ZrCuGe (Pnma) by PBEsol => formation energy -0.66 eV/atom
Mn4AuB4 (Immm, #71) by PBEsol => formation energy -0.35 eV/atom
TiAg2Au (P4/nmm) by r2SCAN => bulk modulus 125 GPa
BaCdH4 (Pnma, #62) by G0W0 with spin-orbit coupling => calculated band gap 4.32 eV
(101)-oriented L10 PtZn surface by r2SCAN => adsorption energy of H by r2SCAN -0.46 eV, adsorption energy of S by r2SCAN -1.02 eV, adsorption energy of H less that of S by r2SCAN 0.56 eV
Ta8N13 (Amm2, #38) by r2SCAN => shear modulus 78 GPa, Young's modulus 211 GPa
Zr4Tl2C3 (R-3m, #166) by r2SCAN => formation energy -0.76 eV/atom
Sr7Zr(BO3)6 (R-3, #148) by r2SCAN => density 4.11 g/cm³, energy above competing phases -1 meV/atom, cohesive energy 6.45 eV/atom
Hf4OsIrPd2Sn2AsTe (R3m, #160) by r2SCAN => net magnetic moment 0.00 μB/atom
InMo(PO4)3 (R-3, #148) by r2SCAN => shear modulus 37 GPa, Young's modulus 89 GPa
GdYBi22Cu8O48 (C2, #5) by r2SCAN+U => density 8.63 g/cm³, energy above competing phases 75 meV/atom
NbW10Mo3As (P4/nmm, #129) by r2SCAN => density 15.87 g/cm³, energy above competing phases 60 meV/atom, cohesive energy 7.11 eV/atom, states at Fermi level 0.42 per eV per atom
SrCaBe(SO4)F4 (I-4m2, #119) by r2SCAN+rVV10 => formation energy -3.18 eV/atom
NaIrS2 (R-3m) by r2SCAN+rVV10 => net magnetic moment 0.00 μB/atom
Na15Au(CN2)8 (Cm), no spin by r2SCAN => density 2.72 g/cm³, cohesive energy 4.42 eV/atom
V5O8(PO4)3 (P4/n) by HSE06 => calculated least direct gap 2.80 eV, density 3.03 g/cm³, energy above competing phases 5 meV/atom
(010)-oriented TlSbO2 surface (C2/c, #15) by r2SCAN => adsorption energy of whole H2O in r2SCAN -0.17 eV
Ti2NiAg2 (I4/mmm) by r2SCAN => volume 15.6 Å³/atom
In4TeSe3 (R-3m, #166) by r2SCAN+rVV10 => shear modulus 14 GPa, Young's modulus 36 GPa
Tl2TiF6 (R-3m, #166), face: (0 0 1), rich: Tl by r2SCAN => surface energy of the lowest termination of (001) at the Tl-rich limit 0.10 J/m²
Co4Pt5 (I4/mmm, #139) by r2SCAN => largest atomic moment 2.19 μB, magnetisation 0.96 T, size of the spin polarisation at Fermi level 47 %, lead of parallel spins over the best other order 96 meV per magnetic atom
Ni26Pt4Au2GaGe30B (Pm) by r2SCAN => formation energy -0.25 eV/atom
YIrAl2 (Cmcm, #63) by r2SCAN => volume 19.1 Å³/atom
La3BiO7 (Cmcm, #63) by r2SCAN => shear modulus 65 GPa, Young's modulus 167 GPa
Gd2Si2O7 (P21/c) by r2SCAN => density 6.14 g/cm³, energy above competing phases 12 meV/atom, cohesive energy 6.82 eV/atom; vs experiment: Gd2Si2O7 (phase not stated): density = 5.34 g/cm³
(10-11)-oriented Pt3Te8 surface (R-3, #148) by r2SCAN => work function 4.78 eV
(100)-oriented Sr4Bi2Te surface (I-42d, #122) by r2SCAN (remark: perhaps lowered by a distortion) => surface energy 0.50 J/m2
Mg15BeO16 (R3m) by r2SCAN0 => density 3.64 g/cm³, energy above competing phases 63 meV/atom
LaNb3O9 (P63/m, #176) by r2SCAN => volume 17.4 Å³/atom
scheelite-type PbWO4 (I41/a, #88) by GLLB-SC => calculated excess of the least direct gap over the band gap in GLLB-SC 0.11 eV
Mg6MnO8 (Fm-3m) by r2SCAN+U => bulk modulus 152 GPa
Ba2CoO4 (P21/c, #14) by r2SCAN+U => density 5.56 g/cm³, energy above competing phases -19 meV/atom